Computed values

| crystal | symmetry | system | method | remark | result |
|---|---|---|---|---|---|
| ordered W₀.₅Mo₀.₅SeTe | P-6m2, hexagonal | +2.4% biaxial strain parallel to (0001) | PW91 | doubtful: the gap is so narrow that the bands may be inverted | orientationally averaged effective hole mass (harmonic average) 0.595 m_0 |
| hafnium oxide | C2/m, monoclinic | +0.8% biaxial strain parallel to (100) | GLLB-SC | doubtful | orientationally averaged effective hole mass (harmonic average) 5.609 m_0 |
| potassium tantalate | Pm-3m, cubic | +1.6% biaxial strain parallel to (111) | revPBE | doubtful | orientationally averaged effective hole mass (harmonic average) 1.512 m_0 |
| Li3SrGaTe4 | P-43m | - | PW91 | - | orientationally averaged effective hole mass (harmonic average) 0.889 m_0 |
| α-beryllium chloride | Ibam, orthorhombic | - | DFT-LDA | - | orientationally averaged effective hole mass (harmonic average) 2.454 m_0 |
| ordered SnZr₀.₅Hf₀.₅O₃ | R3m, rhombohedral | - | GGA-PBE | - | orientationally averaged effective hole mass (harmonic average) 0.902 m_0 |
| YScAlN3 | Imm2 | - | revPBE | - | orientationally averaged effective hole mass (harmonic average) 0.390 m_0 |
| SnZnS₂ | Cm, monoclinic | - | LDA+SOC | - | orientationally averaged effective hole mass (harmonic average) 0.324 m_0 |
| lead selenite | - | 2D sheet, biaxial in-plane strain ε = -1.5% | r2SCAN+SOC | - | orientationally averaged effective hole mass (harmonic average) 2.057 m_0; strain energy 1.667 meV per atom; average in-plane stress (tensile positive) -0.458 N/m |
| ordered ZrGe₀.₅Si₀.₅O₄ | P-4m2, tetragonal | +1.5% biaxial strain parallel to (100) | GGA-PBEsol | doubtful | orientationally averaged effective hole mass (harmonic average) 2.442 m_0 |
| YSc₄InN₆ | C2/m, monoclinic | +2.4% biaxial strain parallel to (001) | r²SCAN | - | orientationally averaged effective hole mass (harmonic average) 0.485 m_0; mean in-plane stress σ∥ (positive = tensile) 9.928 GPa |
| CdHg2Zn2S5 | Imm2 | +0.75% biaxial strain in the (010) plane | r²SCAN | - | orientationally averaged effective hole mass (harmonic average) 0.306 m_0; strain energy 0.712 meV per atom; mean in-plane stress σ∥ (positive = tensile) 0.739 GPa |